Calculated properties

When the gas-phase reaction GaMe3(NCMe) → GaMe3 + MeCN (NCMe: acetonitrile) is calculated with ωB97M(2)//PBE0-D3(BJ) (remark: this method missed its lab check), the DH_298 (bond dissociation enthalpy) is 43.0 kJ mol⁻¹.
We ran ωB97M-V//PBE0-D3(BJ) on the gas-phase reaction AlMe(OH)2 → Al(OH)2 + Me (remark: not checked against measurements) and found that its DH_298 (bond dissociation enthalpy) is 362.7 kJ mol⁻¹, its ΔG<sub>rxn</sub> at 298 K and 1 bar is 320 kJ mol⁻¹, its ΔG<sub>rxn</sub> at 500 K and 1 bar is 290 kJ mol⁻¹ and its ΔG<sub>rxn</sub> at 700 K and 1 bar is 260 kJ mol⁻¹.
When the gas-phase reaction V(O)Et3 → V(O)Et2 + Et is calculated with ωB97M(2)//PBE0-D3(BJ), the DH_298 (bond dissociation enthalpy) is 217.1 kJ mol⁻¹.
When the gas-phase reaction SeMe(iPr) → SeMe + iPr is calculated with ωB97M-V//PBE0-D3(BJ), the DH_298 (bond dissociation enthalpy) is 244.6 kJ mol⁻¹, the ΔG<sub>rxn</sub> at 298 K and 1 bar is 192 kJ mol⁻¹, the ΔG<sub>rxn</sub> at 500 K and 1 bar is 156 kJ mol⁻¹ and the ΔG<sub>rxn</sub> at 700 K and 1 bar is 121 kJ mol⁻¹.
When the gas-phase reaction Zn(mmp)2 → Zn(mmp) + mmp (mmp: 1-methoxy-2-methyl-2-propoxo) is calculated with ωB97M-V//PBE0-D3(BJ) (remark: not checked against measurements; unsure, as CCSD(T) disagrees), the DH_298 (bond dissociation enthalpy) is 402.8 kJ mol⁻¹, the ΔG<sub>rxn</sub> at 298 K and 1 bar is 337 kJ mol⁻¹, the ΔG<sub>rxn</sub> at 500 K and 1 bar is 290 kJ mol⁻¹ and the ΔG<sub>rxn</sub> at 700 K and 1 bar is 244 kJ mol⁻¹.
We ran PBE0-D3(BJ) on the gas-phase reaction Li(dmp) → Li + dmp (dmp: 3-dimethylaminopropyl) (remark: not checked against measurements) and found that its DH_298 (bond dissociation enthalpy) is 222.5 kJ mol⁻¹ and its reaction entropy at 298 K and 1 bar is 139 J/(mol K).
We ran PBE0-D3(BJ) on the gas-phase reaction ZrBr → Zr + Br (remark: not checked against measurements; spin-orbit coupling is treated only roughly; a ground state's spin is unsure) and found that its DH_298 (bond dissociation enthalpy) is 424.1 kJ mol⁻¹ and its reaction entropy at 298 K and 1 bar is 91 J/(mol K).
When the gas-phase reaction Sc(iPr-fmd)3 → Sc(iPr-fmd)2 + iPr-fmd (iPr-fmd: N,N'-diisopropylformamidinato) is calculated with ωB97M(2)//PBE0-D3(BJ) (remark: not checked against measurements), the DH_298 (bond dissociation enthalpy) is 488.7 kJ mol⁻¹.
When the gas-phase reaction BiH2I → BiH2 + I is calculated with CCSD(T)//PBE0-D3(BJ) (remark: not checked against measurements), the DH_298 (bond dissociation enthalpy) is 191.3 kJ mol⁻¹.
We ran CCSD(T)//PBE0-D3(BJ) on the gas-phase reaction MoF4(OH) → MoF3(OH) + F and found that its DH_298 (bond dissociation enthalpy) is 416.2 kJ mol⁻¹.
We ran r2SCAN-D4//PBE0-D3(BJ) on the gas-phase reaction AuMe(py) → AuMe + pyridine (py: pyridine) (remark: this method missed its lab check) and found that its DH_298 (bond dissociation enthalpy) is 136.4 kJ mol⁻¹.
When the gas-phase reaction YCp3(NH2Me) → YCp3 + MeNH2 is calculated with PBE0-D3(BJ) (remark: not checked against measurements), the DH_298 (bond dissociation enthalpy) is 79.2 kJ mol⁻¹ and the reaction entropy at 298 K and 1 bar is 153 J/(mol K).
When the gas-phase reaction Sc(Me-amd)3 → Sc(Me-amd)2 + Me-amd (Me-amd: N,N'-dimethylacetamidinato) is calculated with r2SCAN-D4//PBE0-D3(BJ) (remark: not checked against measurements), the DH_298 (bond dissociation enthalpy) is 431.1 kJ mol⁻¹.
We ran PBE0-D3(BJ) on the gas-phase reaction Sn(NMe2)3 → Sn(NMe2)2 + NMe2 (remark: not checked against measurements) and found that its DH_298 (bond dissociation enthalpy) is 82.8 kJ mol⁻¹ and its reaction entropy at 298 K and 1 bar is 179 J/(mol K).
When the gas-phase reaction CoBr → Co + Br is calculated with ωB97M(2)//PBE0-D3(BJ), the DH_298 (bond dissociation enthalpy) is 313.5 kJ mol⁻¹.
When the gas-phase reaction ZrCp(NMe2)3 → ZrCp(NMe2)2 + NMe2 is calculated with ωB97M(2)//PBE0-D3(BJ) (remark: not checked against measurements), the DH_298 (bond dissociation enthalpy) is 354.0 kJ mol⁻¹.